Calculated properties

r2SCAN run on fluorite CaF2, fluorine divacancy, charge-state-specific ground-state geometry (remark: not checked against measurements) finished: relaxation volume (charge 0) = 2.6 Å³, slope of the formation energy with tensile biaxial strain in the (001) plane (charge 0, minimum over orientations) = -39 meV/%, slope of the formation energy with tensile biaxial strain in the (001) plane (charge 0, maximum over orientations) = -11 meV/%, slope of the formation energy with tensile strain under uniaxial stress along [110] (charge 0, minimum over orientations) = -20 meV/%, slope of the formation energy with tensile strain under uniaxial stress along [110] (charge 0, maximum over orientations) = -3 meV/%
DD-r2SCAN run on HfSiO4 [I41/amd], Si on Hf's site next to Si on Hf's site, in its lowest form at each charge (remark: not checked against measurements) finished: relaxation volume (charge -2, Fermi level at the valence band top) = 11.0 Å³, relaxation volume (charge -2, Fermi level at the conduction band bottom) = 3.2 Å³, slope of the formation energy with tensile biaxial strain in the (001) plane (charge -2, Fermi level at the valence band top) = -146 meV/%, slope of the formation energy with tensile strain under uniaxial stress along [100] (charge -2, Fermi level at the valence band top, minimum over orientations) = -74 meV/%, slope of the formation energy with tensile strain under uniaxial stress along [100] (charge -2, Fermi level at the valence band top, maximum over orientations) = -64 meV/%
HSE06 run on 4H-SiC, C interstitial next to a substitutional Ga impurity at the Si site, charge-state-specific ground-state geometry (remark: not checked against measurements) finished: relaxation volume (charge -1, Fermi level at the valence band top) = 15.0 Å³, relaxation volume (charge -1, Fermi level at the conduction band bottom) = 14.7 Å³, slope of the formation energy with tensile biaxial strain in the (001) plane (charge -1, Fermi level at the valence band top) = -390 meV/%, slope of the formation energy with tensile strain under uniaxial stress along [100] (charge -1, Fermi level at the valence band top, minimum over orientations) = -255 meV/%, slope of the formation energy with tensile strain under uniaxial stress along [100] (charge -1, Fermi level at the valence band top, maximum over orientations) = -104 meV/%
r2SCAN run on hexagonal VSi2 [P6_222], B trapped at a vacancy of Si, 5 Si and 5 V around the boron atom (remark: rough, from a coarse k-mesh) finished: relaxation volume = -6.0 Å³
HSEsol run on GaN, substitutional Os impurity at the Ga site, charge-state-specific ground-state geometry (remark: not checked against measurements) finished: relaxation volume (charge +1, Fermi level at the valence band top) = 3.6 Å³, relaxation volume (charge +1, Fermi level at the conduction band bottom) = 9.4 Å³, slope of the formation energy with tensile biaxial strain in the (001) plane (charge +1, Fermi level at the valence band top) = -128 meV/%, slope of the formation energy with tensile strain under uniaxial stress along [100] (charge +1, Fermi level at the valence band top) = -43 meV/%
r2SCAN run on cubic CoSi [P2_13], I interstitial, preferred site: substitutional I_Si with a Si_Co antisite and an off-lattice Co, nearest neighbours of I: 6 Co, 7 Si (remark: rough, from a coarse k-mesh) finished: relaxation volume = 34.1 Å³
r2SCAN run on alpha-Al2O3, O interstitial next to a substitutional Ge impurity at the Al site, charge-state-specific ground-state geometry (remark: not checked against measurements) finished: relaxation volume (charge -1, Fermi level at the valence band top) = 10.7 Å³, relaxation volume (charge -1, Fermi level at the conduction band bottom) = 2.8 Å³, slope of the formation energy with tensile biaxial strain in the (001) plane (charge -1, Fermi level at the valence band top) = -411 meV/%, slope of the formation energy with tensile strain under uniaxial stress along [100] (charge -1, Fermi level at the valence band top, minimum over orientations) = -156 meV/%, slope of the formation energy with tensile strain under uniaxial stress along [100] (charge -1, Fermi level at the valence band top, maximum over orientations) = -127 meV/%
HSE06 run on zincblende ZnS [F-43m], substitutional Cl impurity at the S site next to a substitutional Ag impurity at the Zn site, charge-state-specific ground-state geometry (remark: not checked against measurements) finished: relaxation volume (charge +1, Fermi level at the valence band top) = 14.2 Å³, relaxation volume (charge +1, Fermi level at the conduction band bottom) = 24.3 Å³, slope of the formation energy with tensile biaxial strain in the (001) plane (charge +1, Fermi level at the valence band top, minimum over orientations) = -90 meV/%, slope of the formation energy with tensile biaxial strain in the (001) plane (charge +1, Fermi level at the valence band top, maximum over orientations) = -37 meV/%, slope of the formation energy with tensile strain under uniaxial stress along [110] (charge +1, Fermi level at the valence band top, minimum over orientations) = -61 meV/%, slope of the formation energy with tensile strain under uniaxial stress along [110] (charge +1, Fermi level at the valence band top, maximum over orientations) = -4 meV/%
DD-r2SCAN run on β-Si3N4, H interstitial next to a substitutional Mg impurity at the Si site, charge-state-specific ground-state geometry (remark: not checked against measurements) finished: relaxation volume (charge 0) = 10.7 Å³
HSE06 run on orthorhombic HfO2 [Pca2_1], substitutional Si impurity at the Hf site next to a substitutional Sc impurity at the Hf site, charge-state-specific ground-state geometry (remark: the pair may not be bound; not checked against measurements) finished: relaxation volume (charge -3, Fermi level at the valence band top) = 10.3 Å³, relaxation volume (charge -3, Fermi level at the conduction band bottom) = 6.1 Å³, slope of the formation energy with tensile biaxial strain in the (001) plane (charge -3, Fermi level at the valence band top) = -249 meV/%, slope of the formation energy with tensile strain under uniaxial stress along [100] (charge -3, Fermi level at the valence band top) = -14 meV/%
r2SCAN run on trigonal Al3Cu2 [P-3m1], Cl interstitial, with one Cu atom displaced off-site finished: relaxation volume (180-site supercell) = 22.0 Å³, distance from the defect atom to the nearest Al atom = 2.19 Å
r2SCAN run on cubic Mo3Si [Pm-3n], P interstitial, a further low-energy site, P surrounded by 1 Si and 5 Mo, offset 1.42 Å from the closest undisplaced Si position (remark: rough, from a coarse k-mesh) finished: relaxation volume = 19.8 Å³